{"formula": "Ba6SrCa2Zn3", "sg": "Cmm2", "case": "+3% biaxial strain in the (001) plane", "xc": "PET-MAD-S 1.6 (machine-learned potential)", "remark": "without LO-TO splitting", "highest phonon wavenumber at q = 0 (without LO–TO splitting) [cm^-1]": 135}
{"formula": "Sb4GaNAs4", "sg": "I-4", "xc": "DFT-PBEsol", "remark": "without LO-TO splitting", "highest phonon wavenumber at q = 0 (without LO–TO splitting) [cm^-1]": 373}